Simulation summary

According to HSE06, the Na(Sn)-V(Sn) complex in α-tin monoxide (remark: shallow levels aren't counted) has a charge state with the lowest formation energy at every EF in the gap of -3 e. According to r2SCAN+rVV10, the orthorhombic cesium lead bromide (001) surface [Pnma, No. 62] (Br termination above Cs, from the bulk band edges) has an electron affinity (EA) of 2.86 eV.